Simulation summary

formula & case & theory & remark & result \\
\hline
the reaction H2O* → OH* + H* on Rh(211) precovered with 1.7 (MeCp) per nm² & 1.78 nm² cell & rev-vdW-DF2 & this method missed its lab check on clean surfaces' barriers; the layer has a lower arrangement that the search missed; counts from the reactant's rearranged layer & reverse barrier height, E$_{b}$,rev, from products at infinite separation on the surface 1.31 eV \\
the reaction Al(CH3)3* → Al(CH3)2* + CH3* on Al/Ni-terminated NiAl(110) precovered with 3.0 (EtCp) per nm² & 1.64 nm² cell & RPBE//rev-vdW-DF2 & the saddle has no imaginary mode on a rigid slab; the layer rearranges into a higher form than its reference, and a lower one may exist & reverse barrier height, E$_{b}$,rev, from products at infinite separation on the surface 0.51 eV \\
HCOOH* dissociation into HCO* and OH* on Mo(110) with 7.1 preadsorbed CO per nm² & simulation cell of 1.12 nm² in the surface plane & r2SCAN+rVV10//rev-vdW-DF2 & the same calculation in rev-vdW-DF2 missed its lab check on clean surfaces' barriers; the layer rearranges into a higher form than its reference, and a lower one may exist & reverse barrier height, E$_{b}$,rev, from products at infinite separation on the surface 2.13 eV \\
SiH$_{2}$Cl$_{2}$(ads) → SiHCl$_{2}$(ads) + H(ads) on TaSi$_{2}$(10-12) (Si termination, I precoverage 6.5 nm⁻²) & simulation cell of 1.53 nm² in the surface plane & r2SCAN+rVV10//rev-vdW-DF2 & the same calculation in rev-vdW-DF2 missed its lab check on clean surfaces' barriers; the surface itself rearranges; the layer rearranges into a higher form than its reference, and a lower one may exist; an adsorbed state may be short-lived; the barrier may be too high, as the path starts above the reactants' lowest state; the search may have missed a lower arrangement of the layer & reverse barrier height, E$_{b}$,rev, from products at infinite separation on the surface 2.23 eV \\
I elimination from adsorbed SiH$_{2}$I$_{2}$ to adsorbed SiH$_{2}$I on Si-terminated PtSi(011) (lattice axes b < a < c) carrying 5.1 F/nm² & simulation cell of 1.58 nm² in the surface plane & optB88-vdW//rev-vdW-DF2 & the same calculation in rev-vdW-DF2 missed its lab check on clean surfaces' barriers; the barrier may be too high, as the path starts above the reactants' lowest state; the surface itself rearranges; the layer rearranges into a higher form than its reference, and a lower one may exist & reverse barrier height, E$_{b}$,rev, from products at infinite separation on the surface 0.98 eV; TS energy vs. gas-phase reactant 0.44 eV \\
reaction Al(CH$_{3}$)F* → Al(CH$_{3}$)* + F* on Al/Rh-terminated RhAl(110) precovered with 6.9 Al(CH$_{3}$) per nm² & simulation cell of 1.01 nm² in the surface plane & r2SCAN+rVV10//rev-vdW-DF2 & the same calculation in rev-vdW-DF2 missed its lab check on clean surfaces' barriers; the surface itself rearranges; the layer rearranges into a higher form than its reference, and a lower one may exist; the saddle has no imaginary mode on a rigid slab & reverse barrier height, E$_{b}$,rev, from products at infinite separation on the surface 1.31 eV \\
reaction H$_{2}$* + F* → HF* + H* on Ru(0001) precovered with 11.8 F per nm² & simulation cell of 1.02 nm² in the surface plane & RPBE//rev-vdW-DF2 & an adsorbed state may be short-lived & reverse barrier height, E$_{b}$,rev, from products at infinite separation on the surface 2.13 eV \\
the reaction H2O* → OH* + H* on Si-terminated IrSi(011) (axes b < a < c) precovered with 5.1 OH per nm² & 1.57 nm² cell & rev-vdW-DF2 & this method missed its lab check on clean surfaces' barriers; the layer rearranges into a higher form than its reference, and a lower one may exist & reverse barrier height, E$_{b}$,rev, from products at infinite separation on the surface 0.97 eV \\
OH* dissociation to H* + O* on Si-precovered (17.7 nm⁻²) Si-terminated Mo$_{3}$Si(110) & simulation cell of 1.35 nm² in the surface plane & r2SCAN+rVV10//rev-vdW-DF2 & the same calculation in rev-vdW-DF2 missed its lab check on clean surfaces' barriers; the surface itself rearranges; the layer rearranges into a lower form than its reference; the search may have missed a lower arrangement of the layer; the barrier may be too low, as DFT didn't follow the whole path & reverse barrier height, E$_{b}$,rev, from products at infinite separation on the surface 1.83 eV \\
the reaction RhCl(CO)* → RhCl* + CO* on Si-terminated MnP-type RhSi(011) (axes b < a < c) precovered with 15.2 Si per nm² & 1.58 nm² cell & optB88-vdW//rev-vdW-DF2 & the same calculation in rev-vdW-DF2 missed its lab check on clean surfaces' barriers; the surface itself rearranges; the barrier may be too high, as the path starts above the reactants' lowest state & reverse barrier height, E$_{b}$,rev, from products at infinite separation on the surface 0.85 eV \\
reaction Si2H6* → 2 SiH3* on Ni/Si-terminated NiSi(111) precovered with 0.6 iPr-dad per nm² & 1.54 nm² cell, iPr-dad: 1,4-diisopropyl-1,4-diazabutadiene & rev-vdW-DF2 & this method missed its lab check on clean surfaces' barriers & reverse barrier height, E$_{b}$,rev, from products at infinite separation on the surface 1.92 eV; TS energy vs. gas-phase reactant -0.02 eV \\
the reaction Si3H8* → SiH3SiH2* + SiH3* on Si-terminated NbSi2(10-12) precovered with 16.9 Nb per nm² & 1.53 nm² cell & optB88-vdW//rev-vdW-DF2 & the same calculation in rev-vdW-DF2 missed its lab check on clean surfaces' barriers; the surface itself rearranges; the layer rearranges into a lower form than its reference; an adsorbed state may be short-lived; the layer is metastable; only an estimate, as no saddle converged; a reactant or product has no intact minimum & reverse barrier height, E$_{b}$,rev, from products at infinite separation on the surface 2.59 eV \\
elementary step SiH$_{2}$I$_{2}$* → SiH$_{2}$I* + I* on CoSi(100) (Co/Si termination) precovered with 1.9 cyclopentadienyl (Cp) per nm² & simulation cell of 1.56 nm² in the surface plane & rev-vdW-DF2 & this method missed its lab check on clean surfaces' barriers; the barrier may be too high, as the path starts above the reactants' lowest state & reverse barrier height, E$_{b}$,rev, from products at infinite separation on the surface 1.12 eV; TS energy vs. gas-phase reactant -1.84 eV \\
dissociation of adsorbed NH$_{3}$ into NH$_{2}$* and H* on the Ru/Si-terminated (110) surface of CsCl-type RuSi at a N precoverage of 6.2 nm⁻² & simulation cell of 0.97 nm² in the surface plane & r2SCAN+rVV10//rev-vdW-DF2 & the same calculation in rev-vdW-DF2 missed its lab check on clean surfaces' barriers; the surface itself rearranges; an adsorbed state may be short-lived & reverse barrier height, E$_{b}$,rev, from products at infinite separation on the surface 0.95 eV \\
AlH(CH$_{3}$)$_{2}$(ads) → Al(CH$_{3}$)$_{2}$(ads) + H(ads) on Al$_{3}$Ti(110) (Al termination, F precoverage 15.0 nm⁻²) & simulation cell of 1.4 nm² in the surface plane & r2SCAN+rVV10//rev-vdW-DF2 & the same calculation in rev-vdW-DF2 missed its lab check on clean surfaces' barriers; the surface itself rearranges; the layer has a lower arrangement that the search missed; the saddle has no imaginary mode on a rigid slab; may include a further rebuilding of the surface & reverse barrier height, E$_{b}$,rev, from products at infinite separation on the surface 1.75 eV \\
reaction SiH$_{2}$Cl$_{2}$* → SiH$_{2}$Cl* + Cl* on Si-terminated CoSi$_{2}$(111) precovered with 9.0 Cl per nm² & simulation cell of 1.12 nm² in the surface plane & rev-vdW-DF2 & this method missed its lab check on clean surfaces' barriers; the surface itself rearranges; the layer rearranges into a higher form than its reference, and a lower one may exist; the barrier may be too high, as the path starts above the reactants' lowest state; may include a further rebuilding of the surface & reverse barrier height, E$_{b}$,rev, from products at infinite separation on the surface 1.87 eV \\
cleavage of adsorbed SiH$_{2}$Cl$_{2}$ to adsorbed SiH$_{2}$Cl plus adsorbed Cl on Ni-terminated δ-Ni$_{2}$Si(100) (b < a < c) precovered to 22.9 Ni per nm² & simulation cell of 1.05 nm² in the surface plane & optB88-vdW//rev-vdW-DF2 & the same calculation in rev-vdW-DF2 missed its lab check on clean surfaces' barriers; the path may rise further; only an estimate, as no saddle converged; further bonds break past the saddle & reverse barrier height, E$_{b}$,rev, from products at infinite separation on the surface 2.05 eV; TS energy vs. gas-phase reactant -0.97 eV \\
reaction SiH3CH3* → CH3* + SiH3* on Si-terminated tetragonal MoSi2(112) precovered with 3.6 (Cp) per nm² & simulation cell of 1.65 nm² in the surface plane & rev-vdW-DF2 & this method missed its lab check on clean surfaces' barriers; the layer rearranges into a higher form than its reference, and a lower one may exist; the barrier may be too high, as the path starts above the reactants' lowest state; the search may have missed a lower arrangement of the layer & reverse barrier height, E$_{b}$,rev, from products at infinite separation on the surface 2.56 eV \\
H$_{2}$* + Cl* → HCl* + H* step on Al/Co-terminated CoAl(110) bearing a Cl precoverage of 7.7 atoms per nm² & simulation cell of 0.91 nm² in the surface plane & optB88-vdW//rev-vdW-DF2 & the same calculation in rev-vdW-DF2 missed its lab check on clean surfaces' barriers; DFT didn't follow the whole path & reverse barrier height, E$_{b}$,rev, from products at infinite separation on the surface 0.52 eV \\
SiHCl$_{3}$* dissociation to SiHCl$_{2}$* + Cl* on the (111) face of Si-terminated NiSi$_{2}$ carrying 5.2 CH$_{2}$CHCH$_{2}$ per nm² & simulation cell of 1.15 nm² in the surface plane & RPBE//rev-vdW-DF2 & the surface itself rearranges; the layer has a lower arrangement that the search missed; the search may have missed a lower arrangement of the layer; the barrier may be too low, as DFT didn't follow the whole path & reverse barrier height, E$_{b}$,rev, from products at infinite separation on the surface 1.45 eV \\